{"compound": "Fe5Ni7", "space_group": "P4/mmm", "method": "r2SCAN", "magnetic moment per atom [μ_B/atom]": 1.61}
{"compound": "CsSn2(AsO4)3", "space_group": "R-3c", "method": "r2SCAN", "elastic shear modulus [GPa]": 44, "Young's modulus E [GPa]": 115}